{"formula": "(131)-oriented ScWO4 surface", "sg": "Cmmm", "case": "terminated by O over O and ScW, from the bulk band edges", "xc": "HSE06", "VBM depth below vacuum [eV]": 5.03}
{"formula": "(100)-oriented Zn8TeSe7 surface", "sg": "F-43m", "case": "terminated by a half-occupied layer of Zn over TeSe3, from the bulk band edges", "xc": "HSE06", "VBM depth below vacuum [eV]": 5.71}
{"formula": "(10-1)-oriented KAl2Br7 surface", "sg": "P21/c", "case": "terminated by a half-occupied layer of Br over Br, a half-occupied layer of Br and AlBr, from the bulk band edges", "xc": "r2SCAN+rVV10", "VBM depth below vacuum [eV]": 7.62}
{"formula": "(111)-oriented Mg3ZnO4 surface", "sg": "P4/mmm", "case": "terminated by ZnO over MgO, from the bulk band edges", "xc": "HSE06", "VBM depth below vacuum [eV]": 5.71}
{"formula": "Ti2Ru3As2", "sg": "R3m", "case": "(01-12) surface, ending in As over As and 2 Ru, from the bulk band edges", "xc": "HSE06", "VBM depth below vacuum [eV]": 5.13}
{"formula": "(100)-oriented GaP3O9 surface", "sg": "P21/c", "case": "terminated by 2 O over Ga, from the bulk band edges", "xc": "r2SCAN", "VBM depth below vacuum [eV]": 8.51}
{"formula": "(100)-oriented gamma-Ca2SiO4 surface", "case": "terminated by Ca over 2 O, from the bulk band edges", "xc": "HSE06", "VBM depth below vacuum [eV]": 5.50}
{"formula": "BaIn2Se4", "sg": "Fddd", "case": "(001) surface, ending in half a plane of Ba over Se, In2Se2, Se, Ba and Se, from the bulk band edges", "xc": "HSE06", "VBM depth below vacuum [eV]": 4.79}
{"formula": "CaMn(CO3)2", "sg": "R-3", "case": "(10-14) surface, ending in O over O and CaMnC2O2, from the bulk band edges", "xc": "r2SCAN+U", "VBM depth below vacuum [eV]": 5.90}
{"formula": "(111)-oriented Ni3GeS4 surface", "sg": "C2", "case": "terminated by S over 3 S, from the bulk band edges", "xc": "r2SCAN", "VBM depth below vacuum [eV]": 5.91}
{"formula": "(0001)-oriented 1T-HfSe2 surface", "case": "terminated by Se over Hf, from the bulk band edges", "xc": "r2SCAN+rVV10", "VBM depth below vacuum [eV]": 5.87}
{"formula": "(210)-oriented cubic SrHfO3 surface", "sg": "Pm-3m", "case": "terminated by HfO2 over SrO, from the bulk band edges", "xc": "r2SCAN", "VBM depth below vacuum [eV]": 5.53}
{"formula": "Sc2O2Te", "sg": "I4/mmm", "case": "(103) surface, ending in O over Sc2Te, from the bulk band edges", "xc": "r2SCAN", "VBM depth below vacuum [eV]": 4.28}
{"formula": "(10-10)-oriented Sr3Se2S surface", "sg": "P-3m1", "case": "terminated by Sr (out of SrSe) over Se (out of SrSe) and SrS, from the bulk band edges", "xc": "HSE06", "VBM depth below vacuum [eV]": 3.18}
{"formula": "(100)-oriented Ag2ZnZr2F14 surface", "sg": "C2/m", "case": "terminated by F (out of AgF3) over AgF2 (out of AgF3) and Zr, from the bulk band edges", "xc": "HSE06", "VBM depth below vacuum [eV]": 9.38}
{"formula": "(001)-oriented CsYP2O7 surface", "sg": "P21/c", "case": "terminated by O over O and Cs, from the bulk band edges", "xc": "r2SCAN", "VBM depth below vacuum [eV]": 7.33}
{"formula": "W3Se4S2", "sg": "P-6m2", "case": "(0001) surface, ending in Se over W, Se and S, from the bulk band edges", "xc": "HSE06", "VBM depth below vacuum [eV]": 5.34}
{"formula": "BaSrTeSe", "sg": "R3m", "case": "(10-14) surface, ending in BaSe over SrTe, from the bulk band edges", "xc": "HSE06", "VBM depth below vacuum [eV]": 4.72}
{"formula": "SrPdTeO6", "sg": "P312", "case": "(11-20) surface, ending in half a plane of O over half a plane of O and O, from the bulk band edges", "xc": "HSE06", "VBM depth below vacuum [eV]": 8.36}
{"formula": "(01-15)-oriented SrCaF4 surface", "sg": "R-3m", "case": "terminated by F over Ca, from the bulk band edges", "xc": "HSE06", "VBM depth below vacuum [eV]": 8.78}
{"formula": "(0001)-oriented trigonal Ge2Sb2Te5 surface", "case": "terminated by Te over Sb, from the bulk band edges", "xc": "r2SCAN+rVV10", "VBM depth below vacuum [eV]": 4.48}
{"formula": "(11-1)-oriented KSi2P3 surface", "sg": "C2/c", "case": "terminated by Si over 2 P and 2 P, from the bulk band edges", "xc": "HSE06", "VBM depth below vacuum [eV]": 5.35}
{"formula": "(102)-oriented CsI4 surface", "sg": "P21/c", "case": "terminated by I over CsI, from the bulk band edges", "xc": "HSE06", "VBM depth below vacuum [eV]": 6.25}
{"formula": "(001)-oriented RbCON4H surface", "sg": "P-1", "case": "terminated by O over C, from the bulk band edges", "xc": "r2SCAN", "VBM depth below vacuum [eV]": 5.55}